Simulation summary

nickel silicide (NiSi) [Pnma, no. 62], hydrogen interstitial migration; r²SCAN+rVV10 on rescaled r²SCAN geometries (remark: not checked against measurements); diffusion barrier along [010] without ZPE correction 0.30 eV; energy barrier for [010] diffusion with zero-point vibrational energy from r2SCAN 0.31 eV